When InLiNF (R3m) is calculated with PBE+D3(BJ), the mean electron effective mass is 0.22 m_e.
When double perovskite tricalcium tungstate (+0.8% biaxial strain parallel to (001)) is calculated with PBE, the mean electron effective mass is 1.14 m_e.
When ScCu2GaO4 (P-3m1) is calculated with PBEsol, the mean electron effective mass is 0.47 m_e.
We ran r2SCAN on BAlAsSb (R3m) and found that its mean electron effective mass is 0.33 m_e.
When TiHfPb$_2$O$_6$ (P4/mmm) is calculated with PBE (remark: doubtful), the mean electron effective mass is 0.74 m_e.
We ran rSCAN on ScLa$_5$O$_9$ (R3) and found that its mean electron effective mass is 1.09 m_e.
We ran PBEsol on GaZn$_2$AgS$_4$ (Pmn2$_1$) and found that its mean electron effective mass is 0.16 m_e.
We ran RPBE on PbSi$_4$C$_5$ (R3m) and found that its mean electron effective mass is 0.38 m_e.
When PbZnSSe (P3m1) is calculated with revPBE, the mean electron effective mass is 0.40 m_e.
We ran PBEsol on AlGaNP (Cm) (-3% biaxial strain parallel to (010)) and found that its mean electron effective mass is 0.18 m_e.
We ran PBE on zirconium titanate (ZrTiO$_4$) (P4/nbm) and found that its mean electron effective mass is 3.18 m_e.
When BST50 (BaSrTi$_2$O$_6$) (R3m) (+1% biaxial strain parallel to (0001)) is calculated with PBE+U, the mean electron effective mass is 1.10 m_e.